crystal	case	theory	remark	result
InAs (F-43m) with C on 3.7% of the As sites (6.6×10²⁰ cm⁻³)	periodic array of neutral dopants, at the undoped r2SCAN+rVV10 lattice, no spin-orbit coupling	LAK on r²SCAN geometries	the same calculation in HSE06 missed its lab check	increase in the optical absorption threshold energy 0.230 eV; hole optical effective mass 0.510 mₑ; bare plasma frequency ω_p 1.33 eV
InAs (F-43m) with Si on 6.25% of the As sites (1.1×10²¹ cm⁻³)	periodic array of neutral dopants, at the undoped r2SCAN+rVV10 lattice, no spin-orbit coupling	r2SCAN	the same calculation in HSE06 missed its lab check	increase in the optical absorption threshold energy 0.565 eV; hole optical effective mass 0.484 mₑ; bare plasma frequency ω_p 1.78 eV
I-doped ZnO (P63mc, 6.25% of O sites substituted, 2.6×10²¹ cm⁻³)	periodically repeated neutral dopants, lattice constants fixed at the undoped r2SCAN values, no SOC	TASK on r²SCAN geometries	the same calculation in HSE06 missed its lab check	Moss–Burstein shift from rigid-band filling of the pure host to the same electron concentration 1.948 eV; optical effective mass m*_opt from rigidly filling the undoped host's conduction band with as many electrons 0.559 mₑ; bare plasma frequency ω_p of the pristine host under rigid-band n-type doping to the same carrier density 2.55 eV
Ge (Fd-3m) with As on 1.85% of the Ge sites (8.1×10²⁰ cm⁻³)	periodic array of neutral dopants, at the undoped r2SCAN lattice, no spin-orbit coupling, conduction band edge taken at L	TASK on r²SCAN geometries	the same calculation in HSE06 missed its lab check; the sampled k-points may miss some valleys	absorption-edge upshift ΔE (undoped host + jellium, same electron concentration n) 0.564 eV; electron optical mass in the jellium-doped pure host at equal carrier density 0.170 mₑ; bare plasma frequency ω_p of the dopant-free host with equally many electrons in jellium 2.56 eV
GaN (P63mc) with Mg on 2.78% of the Ga sites (1.2×10²¹ cm⁻³)	periodic array of neutral dopants, at the undoped r2SCAN lattice, no spin-orbit coupling	r2SCAN	the same calculation in HSE06 missed its lab check	Burstein–Moss shift of the undoped host at the same hole concentration in the rigid-band approximation 0.284 eV; Drude effective mass for an equal density of holes in the rigid bands of the undoped host 1.45 mₑ; bare plasma energy for the same number of holes in the rigid bands of the undoped host 1.08 eV
Ge-substituted β-Ga2O3 (C2/m, Ge on Ga sites, Ge/(Ge+Ga) = 4.17 at.%, 1.6×10²¹ cm⁻³)	periodically repeated neutral dopants, site with 4 O neighbors and point symmetry m, r2SCAN lattice constants of the pristine host, no SOC	HSE06 on r²SCAN geometries	this method missed its lab check; another form is close in energy, and other methods may prefer it	Moss–Burstein shift from rigid-band filling of the pure host to the same electron concentration 1.395 eV; optical effective mass m*_opt from rigidly filling the undoped host's conduction band with as many electrons 0.466 mₑ; bare plasma frequency ω_p of the pristine host under rigid-band n-type doping to the same carrier density 2.17 eV
Si-doped InAs (F-43m, 6.6×10²⁰ cm⁻³, 3.7% of As sites substituted)	periodic impurity array (q = 0), undoped r2SCAN+rVV10 latt. params., w/o SOC	r2SCAN	the same calculation in HSE06 missed its lab check	increase in the optical absorption threshold energy 0.418 eV; hole optical effective mass 0.478 mₑ; bare plasma frequency ω_p 1.38 eV
Cd-doped GaAs (F-43m, 8.1×10²⁰ cm⁻³, 3.7% of Ga sites substituted)	periodically repeated neutral dopants, lattice constants fixed at the undoped r2SCAN values, no SOC	r2SCAN	the same calculation in HSE06 missed its lab check	increase in the optical absorption threshold energy 0.367 eV; hole optical effective mass 0.427 mₑ; bare plasma frequency ω_p 1.62 eV
C-doped InP (F-43m, 3.1×10²⁰ cm⁻³, 1.56% of P sites substituted)	periodic impurity array (q = 0), undoped r2SCAN+rVV10 latt. params., w/o SOC	r2SCAN	the same calculation in HSE06 missed its lab check	increase in the optical absorption threshold energy 0.153 eV; hole optical effective mass 0.505 mₑ; bare plasma frequency ω_p 0.914 eV
C2/m β-Ga2O3 with 2.5% W substitution on the Ga sublattice (9.5×10²⁰ dopants/cm³)	neutral dopant in a periodic supercell, site coordinated by 6 O, undoped r2SCAN lattice parameters, without SOC	r2SCAN	the same calculation in HSE06 missed its lab check; dopant states pin the Fermi level, so the carrier count is an estimate	Moss–Burstein shift from rigid-band filling of the pure host to the same electron concentration 0.422 eV; optical effective mass m*_opt from rigidly filling the undoped host's conduction band with as many electrons 0.321 mₑ; bare plasma frequency ω_p of the pristine host under rigid-band n-type doping to the same carrier density 0.905 eV
GaAs (F-43m) with Zn on 3.12% of the Ga sites (6.9×10²⁰ cm⁻³)	periodic array of neutral dopants, at the undoped r2SCAN lattice, no spin-orbit coupling	LAK on r²SCAN geometries	the same calculation in HSE06 missed its lab check	Burstein–Moss shift of the undoped host at the same hole concentration in the rigid-band approximation 0.415 eV; Drude effective mass for an equal density of holes in the rigid bands of the undoped host 0.426 mₑ; bare plasma energy for the same number of holes in the rigid bands of the undoped host 1.49 eV
Ta-substituted β-Ga2O3 (C2/m, Ta on Ga sites, Ta/(Ta+Ga) = 4.17 at.%, 1.6×10²¹ cm⁻³)	neutral dopant in a periodic supercell, site coordinated by 6 O, undoped r2SCAN lattice parameters, without SOC	HSE06 on r²SCAN geometries	this method missed its lab check	Moss–Burstein shift from rigid-band filling of the pure host to the same electron concentration 1.395 eV; optical effective mass m*_opt from rigidly filling the undoped host's conduction band with as many electrons 0.466 mₑ; bare plasma frequency ω_p of the pristine host under rigid-band n-type doping to the same carrier density 2.17 eV
ZnO (P63mc) with Si on 2.78% of the Zn sites (1.2×10²¹ cm⁻³)	periodic array of neutral dopants, at the undoped r2SCAN lattice, no spin-orbit coupling	TASK on r²SCAN geometries	the same calculation in HSE06 missed its lab check	Moss–Burstein shift from rigid-band filling of the pure host to the same electron concentration 1.836 eV; optical effective mass m*_opt from rigidly filling the undoped host's conduction band with as many electrons 0.543 mₑ; bare plasma frequency ω_p of the pristine host under rigid-band n-type doping to the same carrier density 2.44 eV
ZnO (P63mc) with H on 2.08% of the O sites (8.8×10²⁰ cm⁻³)	periodic array of neutral dopants, at the undoped r2SCAN lattice, site symmetry 3m, no spin-orbit coupling	LAK on r²SCAN geometries	the same calculation in HSE06 missed its lab check; another form is close in energy, and other methods may prefer it	Moss–Burstein shift from rigid-band filling of the pure host to the same electron concentration 1.140 eV; optical effective mass m*_opt from rigidly filling the undoped host's conduction band with as many electrons 0.438 mₑ; bare plasma frequency ω_p of the pristine host under rigid-band n-type doping to the same carrier density 1.67 eV
GaN:Mg (P6_3mc, N_Mg = 9.2×10²⁰ cm⁻³, substitutional on 2.08% of the Ga sublattice)	periodically repeated neutral dopants, lattice constants fixed at the undoped r2SCAN values, no SOC	TASK on r²SCAN geometries	the same calculation in HSE06 missed its lab check	increase in the optical absorption threshold energy 0.258 eV; hole optical effective mass 1.51 mₑ; bare plasma frequency ω_p 0.913 eV
rhombohedral InGaZnO4 (R3m) with Al substituting for 25% of the Zn (3.1×10²¹ dopants per cm³)	layered Ga/Zn ordering, periodically repeated neutral impurities, r2SCAN lattice of the pure host crystal, spin-orbit coupling not included	LAK on r²SCAN geometries	the same calculation in HSE06 missed its lab check	Moss–Burstein shift from rigid-band filling of the pure host to the same electron concentration 1.960 eV; optical effective mass m*_opt from rigidly filling the undoped host's conduction band with as many electrons 0.646 mₑ; bare plasma frequency ω_p of the pristine host under rigid-band n-type doping to the same carrier density 2.56 eV
P42/mnm phase of SnO2 containing 1.7×10²¹ phosphorus atoms per cm³ in place of 6.25% of its tin atoms	periodically repeated neutral dopants, lattice constants fixed at the undoped r2SCAN values, no SOC	LAK on r²SCAN geometries	the same calculation in HSE06 missed its lab check	Moss–Burstein shift from rigid-band filling of the pure host to the same electron concentration 1.776 eV; optical effective mass m*_opt from rigidly filling the undoped host's conduction band with as many electrons 0.454 mₑ; bare plasma frequency ω_p of the pristine host under rigid-band n-type doping to the same carrier density 2.29 eV
rhombohedral InGaZnO4 (R3m) with W substituting for 11.1% of the Ga (1.4×10²¹ dopants per cm³)	ordered uncharged dopants of point symmetry m, crystal with separate gallium and zinc layers, r2SCAN-optimized lattice of the undoped material, spin-orbit effects ignored	r2SCAN	the same calculation in HSE06 missed its lab check; another form is close in energy, and other methods may prefer it	Moss–Burstein shift from rigid-band filling of the pure host to the same electron concentration 1.350 eV; optical effective mass m*_opt from rigidly filling the undoped host's conduction band with as many electrons 0.467 mₑ; bare plasma frequency ω_p of the pristine host under rigid-band n-type doping to the same carrier density 2.01 eV
Be-doped InAs (F-43m, 6.6×10²⁰ cm⁻³, 3.7% of In sites substituted)	periodic impurity array (q = 0), undoped r2SCAN+rVV10 latt. params., w/o SOC	HSE06 on r²SCAN geometries	this method missed its lab check	Burstein–Moss shift of the undoped host at the same hole concentration in the rigid-band approximation 0.414 eV; Drude effective mass for an equal density of holes in the rigid bands of the undoped host 0.457 mₑ; bare plasma energy for the same number of holes in the rigid bands of the undoped host 1.41 eV
Be-doped GaAs (F-43m, 6.9×10²⁰ cm⁻³, 3.12% of Ga sites substituted)	periodically repeated neutral dopants, lattice constants fixed at the undoped r2SCAN values, no SOC	LAK on r²SCAN geometries	the same calculation in HSE06 missed its lab check	increase in the optical absorption threshold energy 0.425 eV; hole optical effective mass 0.431 mₑ; bare plasma frequency ω_p 1.48 eV
Hf-substituted β-Ga2O3 (C2/m, Hf on Ga sites, Hf/(Hf+Ga) = 4.17 at.%, 1.6×10²¹ cm⁻³)	periodically repeated neutral dopants, site with 6 O neighbors and point symmetry m, r2SCAN lattice constants of the pristine host, no SOC	HSE06 on r²SCAN geometries	this method missed its lab check	Moss–Burstein shift from rigid-band filling of the pure host to the same electron concentration 1.395 eV; optical effective mass m*_opt from rigidly filling the undoped host's conduction band with as many electrons 0.466 mₑ; bare plasma frequency ω_p of the pristine host under rigid-band n-type doping to the same carrier density 2.17 eV
Mo-doped ZnO (P63mc, 6.25% of Zn sites substituted, 2.6×10²¹ cm⁻³)	periodically repeated neutral dopants, lattice constants fixed at the undoped r2SCAN values, no SOC	r2SCAN	the same calculation in HSE06 missed its lab check	Moss–Burstein shift from rigid-band filling of the pure host to the same electron concentration 1.998 eV; optical effective mass m*_opt from rigidly filling the undoped host's conduction band with as many electrons 0.584 mₑ; bare plasma frequency ω_p of the pristine host under rigid-band n-type doping to the same carrier density 2.50 eV
SnO2 (P42/mnm) with Br on 3.12% of the O sites (1.7×10²¹ cm⁻³)	periodic array of neutral dopants, at the undoped r2SCAN lattice, site symmetry m, no spin-orbit coupling	HSE06 on r²SCAN geometries	this method missed its lab check; another form is close in energy, and other methods may prefer it	Moss–Burstein shift from rigid-band filling of the pure host to the same electron concentration 1.856 eV; optical effective mass m*_opt from rigidly filling the undoped host's conduction band with as many electrons 0.430 mₑ; bare plasma frequency ω_p of the pristine host under rigid-band n-type doping to the same carrier density 2.35 eV
GaAs (F-43m) with S on 1.56% of the As sites (3.4×10²⁰ cm⁻³)	periodic array of neutral dopants, at the undoped r2SCAN lattice, no spin-orbit coupling	TASK on r²SCAN geometries	the same calculation in HSE06 missed its lab check; the sampled k-points may miss some valleys	absorption-edge upshift ΔE (undoped host + jellium, same electron concentration n) 0.584 eV; electron optical mass in the jellium-doped pure host at equal carrier density 0.188 mₑ; bare plasma frequency ω_p of the dopant-free host with equally many electrons in jellium 1.59 eV